Calculated properties

* decomposition of surface-bound B2 to 2 surface-bound boron atoms on the Ir(111) facet: harmonic transition-state theory on rev-vdW-DF2 (remark: this method missed its lab check on barriers) log10 of the forward rate constant in s⁻¹ (200 °C) 5.4, log10 of the forward rate constant in s⁻¹ (300 °C) 6.8, log10 of the forward rate constant in s⁻¹ (400 °C) 7.7, log10 of the backward rate constant in s⁻¹ (300 °C, per site at unit coverages) 5.5